- orthorhombic SmNiZn₂ (Cmcm, no. 63): r²SCAN bulk modulus K 88 GPa
- orthorhombic Ba₃Pd₂Zn₃ (Cmcm, no. 63): r²SCAN bulk modulus K 35 GPa
- hexagonal Ta₅Si₃N (P6₃/mcm, no. 193): PBEsol bulk modulus K 241 GPa
- rhombohedral Ba₁₆FeGe₁₅Si₁₆ (R3, no. 146): r²SCAN bulk modulus K 51 GPa